Relaxed structures from a DFT study of interstitial N at the threading mixed (a+c) dislocation in AlN (P63mc)

They can include metastable forms and reference structures, such as a clean host or a free molecule. Learned potentials proposed many of the starting structures, and made any amorphous part.

The defect in the dipole's cell (Al336N337, charge +1), relaxed in r2SCAN:
673
Lattice="18.421 -18.8895 1.8583 18.7425 18.8895 -2.6399 0 0 9.9566" pbc="T T T"
N 13.587 11.739 -1.648
N 22.896 11.656 -1.545
Al 27.481 7.242 -1.423
N 16.726 11.726 -1.434
N 19.84 11.691 -1.411
Al 25.935 9.859 -1.277
N 21.57 14.374 -1.268
N 15.417 14.472 -1.276
N 18.508 14.409 -1.215
Al 26.062 4.585 -1.062
Al 24.43 7.212 -1.09
Al 13.515 9.899 -1.1
Al 15.117 7.185 -0.98
Al 22.875 9.873 -1
Al 24.462 12.523 -1.02
N 20.396 17.096 -0.954
Al 23.031 4.523 -0.854
Al 18.263 7.206 -0.876
Al 21.366 7.201 -0.912
Al 16.668 9.903 -0.913
Al 19.793 9.889 -0.88
Al 15.172 12.625 -0.866
N 17.321 17.147 -0.923
Al 27.898 2.033 -0.786
Al 16.834 4.507 -0.794
Al 19.955 4.515 -0.773
Al 18.319 12.59 -0.765
Al 21.413 12.569 -0.812
Al 31.416 1.227 -0.656
Al 24.839 1.858 -0.697
Al 34.5 0.983 -0.625
Al 18.676 1.816 -0.585
Al 21.761 1.821 -0.618
Al 20.094 15.282 -0.552
Al 29.582 -0.502 -0.548
Al 17.031 15.324 -0.537
Al 26.641 -0.794 -0.438
N 31.87 4.679 -0.324
Al 18.918 18.01 -0.247
Al 9.439 0.449 -0.067
Al 33.41 3.704 -0.099
Al 28.564 -3.425 0.014
N 7.095 4.414 -0.006
Al 6.552 0.777 0.063
Al 3.497 0.867 0.074
N 30.368 -4.373 0.212
Al 13.176 -3.685 0.228
N 28.963 4.662 0.303
N 8.834 7.1 0.315
Al 5.429 3.535 0.396
Al 30.351 -6.32 0.536
N 10.375 4.269 0.489
N 27.429 7.26 0.456
N 10.397 9.917 0.488
N 8.717 -4.667 0.628
Al 8.619 3.429 0.61
N 25.892 9.887 0.607
Al 11.765 -6.373 0.7
Al 30.538 3.922 0.7
Al 7.192 6.204 0.709
N 11.964 7.117 0.672
N 7.171 -7.274 0.786
N 26.045 4.565 0.818
N 24.407 7.215 0.796
N 13.512 9.952 0.813
Al 29.008 6.418 0.869
N 15.124 7.192 0.931
N 22.846 9.891 0.891
N 24.407 12.564 0.867
Al 10.253 -9.019 0.966
Al 10.271 -3.874 0.992
N 32.686 -1.557 0.956
N 13.677 4.41 0.972
N 23.038 4.511 1.038
N 18.267 7.207 1.027
N 21.361 7.202 0.983
Al 27.466 9.015 1.03
N 16.662 9.922 0.992
N 19.776 9.905 1.019
N 15.137 12.658 1.034
N 27.947 1.963 1.097
N 16.852 4.493 1.113
N 19.97 4.505 1.127
Al 10.36 6.119 1.056
N 18.279 12.618 1.136
N 21.368 12.598 1.084
Al 8.743 -6.414 1.197
N 5.823 -4.576 1.168
Al 32.508 -3.342 1.238
N 31.449 1.352 1.24
N 24.864 1.832 1.201
Al 11.932 8.966 1.227
N 29.562 -0.538 1.321
N 34.515 1.036 1.284
N 12.5 1.61 1.332
N 15.604 1.761 1.313
N 18.698 1.799 1.317
N 21.785 1.803 1.283
Al 25.976 6.354 1.294
N 20.008 15.318 1.348
N 26.642 -0.818 1.45
Al 27.613 3.755 1.368
Al 13.555 6.253 1.433
Al 24.405 8.989 1.366
Al 13.486 11.8 1.415
N 16.881 15.347 1.357
N 7.793 -1.969 1.501
N 20.515 -0.908 1.516
N 23.591 -0.895 1.487
Al 12.159 3.436 1.547
Al 22.924 6.309 1.537
Al 15.077 9.019 1.487
Al 22.909 11.654 1.545
N 4.728 -1.836 1.614
N 11.318 -1.332 1.632
N 14.35 -0.997 1.631
N 17.434 -0.92 1.56
Al 24.607 3.642 1.623
Al 16.715 6.31 1.607
Al 19.838 6.309 1.636
Al 18.223 9.008 1.599
Al 21.331 8.99 1.558
Al 16.691 11.72 1.635
N 18.845 18.046 1.649
N 22.322 -14.389 1.717
N 19.205 -14.341 1.731
Al 7.384 -3.75 1.728
N 19.236 -3.616 1.741
N 22.327 -3.616 1.71
N 25.439 -3.583 1.743
Al 34.299 -0.781 1.656
Al 15.319 3.579 1.721
Al 21.544 3.613 1.742
Al 19.829 11.685 1.669
Al 31.318 -0.511 1.772
N 9.412 0.483 1.795
Al 26.469 1.021 1.842
Al 18.448 3.611 1.773
N 33.383 3.78 1.771
Al 15.214 14.436 1.772
Al 21.541 14.355 1.817
N 16.149 -14.274 1.883
N 20.93 -11.688 1.872
N 24.078 -11.737 1.934
N 22.546 -9.021 1.93
N 20.935 -6.319 1.864
N 24.058 -6.32 1.898
N 16.17 -3.636 1.856
N 28.55 -3.429 1.925
Al 23.365 0.925 1.914
Al 29.609 1.439 1.903
Al 18.437 14.387 1.863
Al 18.844 -17.979 1.963
N 17.832 -11.648 1.968
N 19.427 -8.994 1.952
N 17.839 -6.311 1.952
Al 4.401 -3.645 1.99
N 6.56 0.818 1.952
Al 14.125 0.831 2.009
N 3.514 0.895 1.973
Al 17.193 0.895 1.986
Al 20.276 0.907 1.961
Al 33.049 1.998 2.038
N 16.34 -8.982 2.122
N 25.691 -9.028 2.057
N 27.2 -6.262 2.07
N 13.149 -3.76 2.095
Al 25.17 -1.749 2.15
Al 28.252 -1.56 2.126
Al 17.275 17.116 2.149
Al 20.359 17.071 2.121
Al 20.731 -15.298 2.221
N 14.766 -11.61 2.235
N 14.776 -6.344 2.176
Al 30.264 -4.279 2.23
Al 19.008 -1.804 2.196
Al 22.086 -1.797 2.16
Al 11.171 0.52 2.18
Al 17.662 -15.258 2.3
Al 15.942 -1.827 2.276
Al 9.487 -1.493 2.337
Al 6.345 -1.019 2.286
Al 3.248 -0.925 2.349
N 5.453 3.573 2.304
Al 22.471 -12.619 2.428
N 13.265 -8.974 2.438
Al 17.733 -4.509 2.443
Al 20.799 -4.509 2.361
Al 23.901 -4.497 2.368
Al 12.897 -1.971 2.392
Al 19.371 -12.582 2.451
Al 20.978 -9.905 2.508
Al 19.399 -7.202 2.515
Al 22.497 -7.215 2.483
N 30.354 -6.161 2.453
Al 27.02 -4.425 2.468
N 8.637 3.438 2.502
N 30.404 3.698 2.463
Al 16.315 -12.537 2.635
Al 17.897 -9.881 2.612
Al 24.099 -9.934 2.555
Al 25.632 -7.201 2.589
N 11.713 -6.343 2.579
Al 14.714 -4.554 2.646
N 7.224 6.228 2.619
N 11.723 -11.596 2.652
Al 16.34 -7.205 2.683
Al 8.192 1.592 2.657
Al 5.112 1.742 2.666
Al 2.033 1.801 2.672
N 28.955 6.367 2.748
Al 27.236 -9.954 2.767
N 10.202 -8.994 2.846
N 10.141 -3.658 2.764
Al 31.955 4.599 2.79
Al 14.837 -9.855 2.869
Al 28.776 -7.125 2.89
N 27.421 8.986 2.913
Al 13.295 -12.477 3.023
Al 13.293 -7.209 3.001
N 32.038 -3.511 3.014
N 10.417 6.127 2.978
N 8.685 -6.36 3.076
Al 11.7 -4.554 3.096
Al 7.099 4.374 3.056
N 11.971 8.967 3.141
N 27.517 3.68 3.233
N 25.925 6.319 3.18
Al 11.786 -9.851 3.253
N 13.582 6.244 3.343
N 24.368 8.971 3.254
N 13.529 11.825 3.34
Al 10.26 -7.246 3.442
N 12.139 3.449 3.439
Al 29.082 4.627 3.42
N 22.885 6.284 3.431
Al 8.806 7.087 3.375
N 15.094 9.024 3.394
N 22.892 11.659 3.434
N 34.204 -0.778 3.546
N 24.545 3.6 3.514
N 16.709 6.3 3.511
N 19.813 6.294 3.535
N 18.219 9.012 3.501
N 21.312 8.984 3.453
Al 10.382 9.919 3.543
N 16.703 11.748 3.543
N 7.278 -3.664 3.594
N 31.281 -0.536 3.644
N 15.297 3.56 3.627
N 21.498 3.581 3.64
Al 10.415 4.292 3.572
Al 27.481 7.243 3.555
N 19.83 11.698 3.567
Al 8.833 -4.624 3.747
N 26.419 0.975 3.744
N 18.414 3.587 3.676
Al 11.946 7.121 3.732
Al 25.934 9.86 3.701
N 21.556 14.377 3.71
N 15.273 14.527 3.685
N 23.319 0.885 3.816
N 29.542 1.348 3.789
N 18.466 14.419 3.761
N 18.859 -17.951 3.865
Al 7.216 -7.254 3.884
N 4.319 -3.599 3.881
N 14.098 0.797 3.904
N 17.157 0.862 3.885
N 20.234 0.872 3.862
N 33.027 2.047 3.919
Al 26.06 4.59 3.915
Al 24.429 7.214 3.888
Al 13.501 9.939 3.856
N 28.216 -1.613 4.004
Al 13.652 4.449 4.032
Al 15.112 7.199 3.993
Al 22.873 9.875 3.977
Al 24.46 12.524 3.958
N 20.384 17.098 4.022
N 17.295 17.156 4.048
N 20.747 -15.27 4.124
N 18.969 -1.838 4.095
N 22.051 -1.833 4.06
N 25.144 -1.79 4.052
Al 32.602 -1.653 4.061
N 11.151 0.551 4.055
Al 23.028 4.526 4.124
Al 18.259 7.211 4.101
Al 21.364 7.203 4.066
Al 16.658 9.918 4.061
Al 19.788 9.894 4.097
Al 15.15 12.671 4.103
N 17.667 -15.227 4.195
N 15.901 -1.866 4.172
N 9.427 -1.385 4.239
N 6.281 -0.964 4.188
N 3.18 -0.88 4.249
Al 27.888 2.048 4.186
Al 16.832 4.511 4.183
Al 19.953 4.518 4.205
Al 18.307 12.599 4.213
Al 21.408 12.57 4.166
N 19.37 -12.562 4.347
N 22.485 -12.594 4.33
Al 5.831 -4.597 4.267
N 17.691 -4.538 4.336
N 20.772 -4.532 4.26
N 23.894 -4.519 4.274
N 12.877 -2.026 4.271
Al 31.412 1.244 4.326
Al 24.831 1.867 4.28
N 20.976 -9.896 4.407
N 19.377 -7.211 4.411
N 22.496 -7.22 4.387
N 27.057 -4.439 4.358
Al 29.558 -0.451 4.439
Al 34.489 0.983 4.357
Al 12.5 1.673 4.402
Al 15.586 1.79 4.388
Al 18.674 1.818 4.393
Al 21.758 1.822 4.361
Al 16.964 15.338 4.416
Al 20.075 15.285 4.422
N 16.297 -12.515 4.521
N 17.876 -9.874 4.504
N 24.117 -9.922 4.463
N 25.663 -7.2 4.504
N 14.653 -4.59 4.529
Al 26.609 -0.754 4.545
N 8.139 1.657 4.548
Al 17.381 -17.034 4.589
N 16.298 -7.22 4.572
Al 7.738 -2.044 4.6
Al 17.415 -0.897 4.638
Al 20.49 -0.889 4.594
Al 23.562 -0.869 4.567
N 1.98 1.842 4.571
N 5.066 1.789 4.564
N 27.276 -9.947 4.682
Al 4.692 -1.868 4.692
Al 11.289 -1.214 4.728
Al 14.335 -0.956 4.708
N 31.866 4.676 4.655
Al 18.904 18.01 4.729
Al 19.244 -14.372 4.814
Al 22.344 -14.417 4.792
N 14.797 -9.865 4.755
N 28.856 -7.094 4.822
Al 19.219 -3.598 4.821
Al 22.301 -3.597 4.785
Al 25.404 -3.551 4.82
Al 28.485 -3.32 4.828
N 13.245 -12.508 4.901
N 13.236 -7.237 4.885
Al 20.925 -6.307 4.941
Al 16.167 -3.611 4.941
Al 9.438 0.449 4.912
Al 33.409 3.705 4.883
Al 16.209 -14.311 4.975
Al 20.944 -11.7 4.951
Al 24.073 -11.749 5.004
Al 19.437 -8.992 5.034
Al 22.54 -9.019 5.004
Al 17.843 -6.299 5.035
Al 24.039 -6.306 4.97
N 11.617 -4.635 4.964
Al 6.55 0.776 5.041
N 7.094 4.413 4.971
Al 17.867 -11.661 5.054
N 11.739 -9.877 5.134
Al 25.672 -9.026 5.126
Al 27.188 -6.232 5.148
Al 3.493 0.866 5.053
Al 16.366 -8.981 5.211
Al 13.176 -3.684 5.207
Al 14.819 -11.633 5.329
N 10.202 -7.279 5.321
Al 14.796 -6.323 5.27
N 28.967 4.659 5.282
N 8.835 7.097 5.291
Al 5.428 3.535 5.374
N 27.431 7.259 5.434
Al 13.309 -8.985 5.532
N 10.374 4.267 5.466
N 10.41 9.907 5.456
N 8.715 -4.667 5.607
Al 8.618 3.428 5.588
N 25.894 9.886 5.585
Al 11.765 -6.373 5.678
Al 30.384 -6.109 5.708
N 30.391 -4.078 5.67
Al 30.537 3.907 5.683
Al 7.192 6.202 5.686
N 11.965 7.11 5.65
Al 11.784 -11.622 5.751
N 7.169 -7.274 5.764
N 26.043 4.568 5.795
Al 29.01 6.417 5.846
N 24.408 7.215 5.774
N 13.545 9.902 5.772
N 24.412 12.562 5.845
Al 10.254 -9.019 5.944
N 13.677 4.406 5.95
N 15.132 7.176 5.906
N 22.849 9.89 5.869
Al 10.27 -3.875 5.97
N 32.621 -1.583 5.963
N 23.036 4.512 6.016
Al 10.361 6.115 6.034
N 18.27 7.202 6.004
N 21.362 7.2 5.961
Al 27.468 9.014 6.008
N 16.672 9.911 5.969
N 19.782 9.901 5.996
N 15.192 12.658 6.016
N 5.818 -4.575 6.146
N 27.934 1.974 6.069
N 16.854 4.488 6.09
N 19.97 4.503 6.104
N 18.302 12.615 6.116
N 21.378 12.596 6.062
Al 8.742 -6.414 6.175
N 31.438 1.363 6.218
N 24.857 1.838 6.179
Al 11.945 8.955 6.2
Al 32.23 -3.379 6.262
N 29.522 -0.478 6.301
N 34.5 1.033 6.259
N 12.499 1.608 6.31
N 15.603 1.759 6.291
N 18.697 1.798 6.295
N 21.782 1.803 6.261
Al 27.611 3.761 6.346
Al 25.976 6.355 6.273
Al 24.407 8.989 6.344
N 20.042 15.321 6.321
N 16.979 15.358 6.322
N 26.612 -0.788 6.434
Al 13.558 6.247 6.41
Al 13.594 11.697 6.401
N 17.325 -17 6.485
N 7.791 -1.969 6.479
N 17.433 -0.921 6.539
N 20.513 -0.908 6.494
N 23.583 -0.895 6.465
Al 12.159 3.433 6.525
Al 22.925 6.309 6.515
Al 15.096 8.99 6.466
Al 21.336 8.987 6.536
Al 22.915 11.651 6.523
N 4.722 -1.836 6.591
N 11.318 -1.333 6.61
N 14.349 -0.998 6.609
Al 34.264 -0.791 6.626
Al 24.605 3.645 6.602
Al 16.72 6.302 6.586
Al 19.84 6.307 6.614
Al 18.233 9.001 6.577
Al 16.727 11.702 6.613
Al 19.844 11.679 6.647
N 18.867 18.05 6.627
N 22.321 -14.389 6.696
N 19.203 -14.341 6.71
Al 7.381 -3.75 6.706
N 19.235 -3.616 6.72
N 22.324 -3.617 6.689
N 25.432 -3.585 6.727
N 28.354 -3.351 6.685
Al 15.32 3.576 6.699
Al 21.544 3.612 6.721
N 20.936 -6.319 6.842
N 16.17 -3.637 6.834
Al 31.274 -0.524 6.758
N 9.411 0.482 6.774
Al 26.46 1.039 6.828
Al 18.449 3.609 6.752
N 33.38 3.78 6.753
Al 15.405 14.431 6.769
Al 18.493 14.386 6.835
Al 21.561 14.354 6.794
Al 18.837 -17.981 6.942
N 16.147 -14.274 6.861
N 20.93 -11.688 6.85
N 24.078 -11.737 6.913
N 17.832 -11.648 6.946
N 19.428 -8.994 6.93
N 22.548 -9.021 6.908
N 17.84 -6.312 6.93
N 24.063 -6.321 6.876
N 6.558 0.817 6.93
Al 20.275 0.906 6.94
Al 23.362 0.926 6.893
Al 29.595 1.446 6.884
N 25.695 -9.029 7.036
Al 4.394 -3.645 6.967
N 29.775 -3.544 6.978
Al 14.124 0.83 6.988
N 3.51 0.895 6.95
Al 17.192 0.894 6.964
Al 33.04 1.997 7.017
N 16.34 -8.983 7.1
N 27.226 -6.262 7.063
N 13.15 -3.76 7.073
Al 22.083 -1.798 7.139
Al 25.162 -1.746 7.129
Al 28.228 -1.523 7.091
Al 17.309 17.119 7.123
Al 20.376 17.071 7.099
Al 20.729 -15.298 7.199
N 14.765 -11.611 7.214
N 14.776 -6.344 7.154
Al 19.007 -1.804 7.175
Al 11.171 0.519 7.158
Al 17.66 -15.259 7.278
Al 20.798 -4.509 7.34
Al 23.898 -4.498 7.347
Al 15.942 -1.828 7.255
Al 9.486 -1.494 7.314
Al 6.343 -1.019 7.263
Al 3.242 -0.925 7.326
N 5.451 3.571 7.281
Al 19.37 -12.583 7.429
Al 22.47 -12.619 7.406
N 13.265 -8.974 7.416
Al 17.732 -4.509 7.422
Al 12.897 -1.971 7.37
Al 20.979 -9.905 7.486
Al 24.1 -9.934 7.533
Al 19.4 -7.203 7.493
Al 22.499 -7.215 7.461
Al 27.013 -4.431 7.461
N 8.635 3.436 7.479
N 30.4 3.696 7.45
Al 16.315 -12.538 7.613
N 11.723 -11.596 7.63
Al 17.897 -9.881 7.59
Al 25.64 -7.204 7.564
N 11.714 -6.343 7.557
N 30.482 -6.234 7.631
Al 14.715 -4.554 7.624
Al 8.191 1.59 7.635
Al 5.11 1.741 7.643
Al 2.029 1.8 7.65
N 7.22 6.221 7.595
Al 27.243 -9.958 7.736
Al 16.341 -7.206 7.662
N 10.143 -3.658 7.741
N 28.953 6.366 7.726
Al 14.837 -9.856 7.847
N 10.203 -8.995 7.825
Al 31.952 4.601 7.769
Al 28.807 -7.156 7.88
N 27.421 8.985 7.891
Al 13.293 -12.48 8.001
Al 13.294 -7.209 7.979
Al 7.096 4.37 8.034
N 10.415 6.121 7.957
N 8.688 -6.361 8.053
Al 11.702 -4.554 8.074
N 11.972 8.953 8.121
Al 11.787 -9.851 8.231
N 32.34 -3.453 8.164
N 27.518 3.67 8.215
N 25.926 6.315 8.159
N 24.37 8.969 8.232
Al 30.737 -4.434 8.33
N 13.584 6.237 8.322
Al 10.262 -7.247 8.42
N 12.139 3.446 8.418
Al 29.077 4.627 8.399
N 22.887 6.282 8.409
Al 8.8 7.075 8.353
N 15.106 9 8.379
N 21.315 8.98 8.432
N 34.249 -0.765 8.515
N 24.548 3.594 8.494
N 16.714 6.292 8.491
N 19.817 6.29 8.514
N 18.227 9.003 8.48
Al 10.36 9.868 8.528
N 7.284 -3.664 8.571
N 31.306 -0.558 8.627
N 15.298 3.557 8.606
N 21.5 3.579 8.619
Al 10.415 4.288 8.551
Al 8.837 -4.625 8.724
N 26.432 0.957 8.733
N 18.417 3.584 8.655
Al 11.946 7.111 8.711
N 18.852 -17.951 8.842
N 20.236 0.871 8.841
N 23.324 0.882 8.795
N 29.545 1.318 8.773
Al 7.22 -7.256 8.862
N 4.332 -3.598 8.857
N 14.098 0.796 8.883
N 17.159 0.861 8.863
N 33.029 2.041 8.9
N 22.056 -1.833 9.04
N 25.152 -1.797 9.031
N 28.256 -1.706 8.998
Al 32.67 -1.659 8.996
N 11.152 0.551 9.033
Al 13.653 4.445 9.012
N 20.745 -15.271 9.102
N 18.97 -1.839 9.074
N 17.663 -15.228 9.173
Al 5.839 -4.598 9.244
N 20.775 -4.532 9.239
N 12.878 -2.026 9.249
N 15.902 -1.867 9.151
N 9.429 -1.385 9.217
N 6.286 -0.963 9.166
N 3.191 -0.878 9.226
N 19.369 -12.563 9.325
N 22.483 -12.596 9.308
N 17.692 -4.538 9.315
N 23.902 -4.522 9.254
N 20.974 -9.897 9.386
N 24.112 -9.927 9.441
N 19.376 -7.211 9.389
N 22.492 -7.221 9.364
N 27.097 -4.449 9.375
Al 12.5 1.672 9.381
Al 15.587 1.788 9.366
N 16.296 -12.515 9.5
N 17.875 -9.875 9.482
N 25.648 -7.21 9.477
N 14.653 -4.59 9.508
Al 23.57 -0.872 9.545
N 8.141 1.657 9.526
N 1.986 1.843 9.549
N 5.069 1.79 9.543
Al 17.372 -17.037 9.566
N 16.298 -7.22 9.55
Al 7.741 -2.045 9.579
Al 17.416 -0.897 9.617
Al 20.493 -0.89 9.573
N 27.265 -9.969 9.654
N 14.797 -9.865 9.733
Al 4.7 -1.868 9.669
Al 11.29 -1.214 9.706
Al 14.336 -0.956 9.686
Al 19.242 -14.373 9.792
Al 22.342 -14.419 9.77
N 28.796 -7.19 9.78
Al 19.22 -3.598 9.799
Al 22.305 -3.598 9.764
Al 25.417 -3.555 9.799
N 13.244 -12.508 9.879
Al 20.943 -11.701 9.929
N 13.236 -7.237 9.863
Al 20.923 -6.307 9.92
Al 24.034 -6.309 9.948
N 11.617 -4.635 9.942
Al 16.168 -3.611 9.92
Al 16.207 -14.311 9.954
Al 24.07 -11.752 9.981
Al 17.866 -11.661 10.033
Al 19.436 -8.992 10.012
Al 22.538 -9.02 9.982
Al 17.843 -6.299 10.014
N 11.738 -9.878 10.113
Al 25.666 -9.035 10.102
Al 27.171 -6.267 10.123
Al 16.366 -8.981 10.189
Al 14.796 -6.323 10.249
Al 14.818 -11.633 10.307
N 10.203 -7.279 10.299
Al 13.308 -8.985 10.511
Al 11.783 -11.623 10.729
N 17.332 -16.997 11.463
